Q: What does PBEsol (partly with r²SCAN force constants) + T-matrix and Boltzmann transport give for Al on C's site in 3C-SiC [F-43m] (charge +3, 2 unpaired electrons, Al relaxed off the site, like an interstitial beside a vacancy, no free-carrier scattering, 1e20 defects/cm³) (remark: the same calculation in r2SCAN missed its lab check on dopants that give free carriers; the defect's scattering is probably a little low; leaves out scattering by the defect's spin or reorientation; may not be converged in the phonon mesh; from a small supercell, whose images affect the defect strongly)?
A: The lattice thermal conductivity at 300 K (free paths limited by boundaries to 20 nm) is 24.7 W/(m K), the lattice thermal conductivity at 300 K (free paths limited by boundaries to 100 nm) is 45.9 W/(m K) and the lattice thermal conductivity at 300 K (free paths limited by boundaries to 1000 nm) is 69.8 W/(m K).

Q: What does HSE06 (partly with r²SCAN force constants) + T-matrix and Boltzmann transport give for P on Al's site in wurtzite AlN [P63mc] (neutral, averaged over directions) (remark: the same calculation in r2SCAN missed its lab check)?
A: The lattice thermal conductivity at 300 K (1e17 defects/cm³) is 339 W/(m K), the lattice thermal conductivity at 300 K (1e18 defects/cm³) is 328 W/(m K), the lattice thermal conductivity at 300 K (1e19 defects/cm³) is 269 W/(m K), the lattice thermal conductivity at 300 K (1e20 defects/cm³) is 138 W/(m K) and the lattice thermal conductivity at 300 K (1e21 defects/cm³) is 48.9 W/(m K).

Q: What does PBEsol (partly with r²SCAN force constants) + T-matrix and Boltzmann transport give for the Be_C defect in cubic diamond (C) (charge -2, defect conc. 1E20 cm-3, w/o free-carrier scattering) (remark: the same calculation in r2SCAN missed its lab check on dopants that give free carriers; from a small supercell, whose images affect the defect strongly)?
A: The lattice thermal conductivity at 300 K (with only the defect's mass change) is 2160 W/(m K) and the lattice thermal conductivity at 300 K (with only the defect's force-constant change) is 1260 W/(m K).

Q: What does r²SCAN + T-matrix and Boltzmann transport give for a substitutional erbium impurity at the indium site in rhombohedral IGZO [R3m, no. 160] (ordered supercell, charge state 0, 1E+20 defects/cc, isotropic average) (remark: this method missed its lab check; the real, disordered material conducts heat much less well)?
A: The lattice thermal conductivity at 300 K (with only the defect's mass change) is 23.6 W/(m K) and the lattice thermal conductivity at 300 K (with only the defect's force-constant change) is 24.1 W/(m K).

Q: What does r²SCAN + T-matrix and Boltzmann transport give for the P_O defect in corundum (Al2O3) (charge state 0, 1 unpaired electron, isotropic average) (remark: this method missed its lab check; leaves out scattering by the defect's spin or reorientation)?
A: The lattice thermal conductivity at 300 K (1e17 defects/cm³) is 39.5 W/(m K), the lattice thermal conductivity at 300 K (1e18 defects/cm³) is 39.3 W/(m K), the lattice thermal conductivity at 300 K (1e19 defects/cm³) is 37.9 W/(m K), the lattice thermal conductivity at 300 K (1e20 defects/cm³) is 29.5 W/(m K) and the lattice thermal conductivity at 300 K (1e21 defects/cm³) is 15.0 W/(m K).